## rhombohedral Tb$_{4}$Sc$_{3}$Se$_{7}$ (R-3m)
DFT (r2SCAN) results
remark: 4f moments left out
net moment: 0.00 μB/atom

## Sc2Mg14N3 (P-3m1)
DFT-PBEsol results
bulk modulus: 54 GPa

## rhombohedral TmCuZnS$_{3}$ (R3m), temperature: 300
Boltzmann equation in r2SCAN+rVV10 results
mean lattice thermal conductivity in r2SCAN with dispersion forces at 300 K: 7.5 W/(m K)
lattice thermal conductivity in its worst direction at 300 K by the Boltzmann equation in r2SCAN: 5.65 W/(m K)
ratio of the best direction's lattice thermal conductivity to the worst's at 300 K by the Boltzmann equation in r2SCAN: 1.50
mean width of the phonons, as a share of their frequency, at 300 K by the Boltzmann equation in r2SCAN: 2.03 %
share of the lattice thermal conductivity that is tunnelling between modes at 300 K by the Boltzmann equation in r2SCAN: 1.20 %

## trigonal Na$_{2}$PbCd$_{3}$O$_{6}$ (P3$_{1}$12), (11-24) surface
DFT (r2SCAN) results
surface energy: 0.70 J/m2

## hexagonal molybdenum disulfide (P6$_{3}$/mmc)
G0W0@r2SCAN results
electrons' onset of fast impact ionisation by G0W0: 3.8 eV
calculated band gap by G0W0, as the ionisation rates use it: 1.22 eV
holes' onset of fast impact ionisation by G0W0: 4.7 eV
lifetime of electrons 15 eV above the conduction bottom by G0W0: 0.48 fs

## CsLa2AgHgTe5 (P21/c, #14)
DFT (r2SCAN) results
calculated band gap: 1.15 eV

## orthorhombic RbLaSiO$_{4}$ (P2$_{1}$2$_{1}$2$_{1}$), temperature: 300, mass of: Rb, mass: 204.4
Boltzmann equation in PET-MAD, on a structure that the potential relaxed and DFT didn't, with Rb's mass set to 204.4 results
share of the lattice thermal conductivity that is tunnelling between modes at 300 K by the Boltzmann equation in a learned potential, with one element's mass changed: 12.55 %
share of the heat-carrying phonons' scattering that is by four-phonon collisions at 300 K by the Boltzmann equation in a learned potential, with one element's mass changed: 5.2 %
free path beyond which half of the heat is carried at 300 K by the Boltzmann equation in a learned potential, with one element's mass changed: 20.3 nm
lattice thermal conductivity along a at 300 K by the Boltzmann equation in a learned potential, with one element's mass changed: 2.38 W/(m K)
lattice thermal conductivity along b at 300 K by the Boltzmann equation in a learned potential, with one element's mass changed: 1.93 W/(m K)
lattice thermal conductivity along c at 300 K by the Boltzmann equation in a learned potential, with one element's mass changed: 1.65 W/(m K)

## AlTe (P63/mmc)
r2SCAN+rVV10 results
net moment: 0.00 μB/atom

## monoclinic Cs$_{8}$KYZr$_{3}$Sb$_{8}$ (C2)
an independent-particle absorption spectrum (r2SCAN, shifted to HSE06's gap) results
photon energy at which absorption reaches 1 per μm: 1.21 eV
long-wave birefringence by independent particles: 0.605
spread of the onset of absorption between polarisations: 0.53 eV
long-wave refractive index by independent particles: 2.61
electronic permittivity by independent particles: 6.83
limiting solar efficiency of a film 100 nm thick: 23.8 %

## rhombohedral K$_{2}$Na$_{2}$Sn$_{2}$Sb$_{2}$IBr (R3m), temperature: 600, bands: hse06, carriers: electrons, doping: 19
strained cells' stresses (r2SCAN+rVV10) results
longitudinal modulus, as AMSET was given it: 41 GPa

## trigonal CH (P-3m1)
r2SCAN+rVV10 results
calculated least direct gap: 3.83 eV

## tetragonal Nb$_{3}$Ag (P4/mmm)
r2SCAN+rVV10 results
net moment: 0.00 μB/atom

## orthorhombic lanthanum tritelluride (Cmcm)
DFT (r2SCAN) results
volume: 33.4 Å³/atom

## ZnAl2SiAs4 (I-4)
DD-r2SCANH with spin-orbit coupling results
excess of the least direct gap over the band gap by DD-r2SCANH: 0.00 eV

## trigonal LaTiSbO$_{6}$ (P312)
DFT (r2SCAN) results
electronic permittivity by r2SCAN: 4.24

## orthorhombic molybdenum trioxide (Pmc2$_{1}$)
r2SCAN+U results
energy of formation: -1.89 eV/atom
experiment: MoO3 (molybdite, Pnma): formation enthalpy -745.2 kJ/mol (298 K)

## MgCu3H (Pm-3m), spin-orbit: if heavy
isotropic Eliashberg theory in r2SCAN results
superconducting temperature by isotropic Eliashberg theory: 38.9 K

## trigonal Mg$_{8}$Cd$_{2}$SeS$_{9}$ (P3m1), temperature: 300
DFT (r2SCAN) results
lattice thermal conductivity in its best direction at 300 K by the Boltzmann equation in r2SCAN: 15.11 W/(m K)
mean lattice thermal conductivity with one isotope of each element at 300 K by the Boltzmann equation in r2SCAN: 11.63 W/(m K)
share of the heat-carrying phonons' scattering that is by four-phonon collisions at 300 K by the Boltzmann equation in r2SCAN: 15.5 %
free path beyond which half of the heat is carried at 300 K by the Boltzmann equation in r2SCAN: 35.0 nm
lattice thermal conductivity along a at 300 K by the Boltzmann equation in r2SCAN: 15.11 W/(m K)
lattice thermal conductivity along b at 300 K by the Boltzmann equation in r2SCAN: 15.11 W/(m K)

## PmMgIr (P21/m)
DFT (r2SCAN) results
phonon-limited resistivity at 300 K: 36.0 μΩ cm

## Cs2CdGeSe4 (C2/c), temperature: 300
Boltzmann equation in r2SCAN+rVV10 results
mean lattice thermal conductivity at 300 K by the Boltzmann equation in r2SCAN: 0.30 W/(m K)
lattice thermal conductivity in its worst direction at 300 K by the Boltzmann equation in r2SCAN: 0.24 W/(m K)
ratio of the best direction's lattice thermal conductivity to the worst's at 300 K by the Boltzmann equation in r2SCAN: 1.39
mean width of the phonons, as a share of their frequency, in r2SCAN with dispersion forces at 300 K: 4.9 %
share of the lattice thermal conductivity that is tunnelling between modes in r2SCAN with dispersion forces at 300 K: 42 %

## TiSiTe (I4/mmm)
optB86b-vdW results
net moment: 0.00 μB/atom

## Cs2AlTiO3N (R3, #146)
a fit to the RPA's screening (on r2SCAN's bands) results
inverse range of the screening: 1.32 Å⁻¹

## PdBe5 (F-43m)
DFT (r2SCAN) results
net moment: 0.00 μB/atom

## pyrite-type PtP2 (Pa-3)
Boltzmann transport at a constant relaxation time (r2SCAN's bands fitted to HSE06's, with spin-orbit coupling) results
conductivity mass with 10²¹ holes per cm³ at 600 K: 0.31 mₑ
Seebeck coefficient with 10²¹ holes per cm³ at 600 K from the bands alone: 79 μV/K
ratio of the best axis's peak power factor with electrons at 600 K to the worst axis's at that doping: 1.0
ratio of the best axis's peak power factor with holes at 600 K to the worst axis's at that doping: 1.0
complexity factor with 10²¹ electrons per cm³ at 600 K: 4.8
complexity factor with 10²¹ holes per cm³ at 600 K: 9.3